- tungstenite (tungsten disulphide) [P63/mmc], pair made of a hydrogen interstitial defect and a molybdenum substitutional on tungsten, 2H polytype, at the measured lattice, charge +1, Cs symmetry: DFT-r2SCAN interatomic distance d_H–W from the defect H, averaged over 3 adjacent W atoms 1.850 Å, total spin magnetic moment 0 μ_B